DFT results

At the HSE06 level, manganese hopping between interstitial positions in germanium (Ge) (charge state +2, unpaired electrons: 5) shows a 3D migration energy barrier Em of 0.60 eV.